Calculated properties

Compound, Space group, Functional, Result
ZnGa2As2, R3m, r2SCAN+rVV10, theoretical band gap Eg 0.00 eV
Al2Cu2O5, P-1, r2SCAN, average volume per atom 9.8 Å³ per atom